First-principles data

barium nickel oxide (Ba2NiO4) (I4/mmm, tetragonal) was studied in HISS, where its computed energy gap equals 0.00 eV. Within HSE06, the (100) surface of HfRuSi (Pnma) (15.9 Å film) is found to have a computed energy gap of 0.00 eV.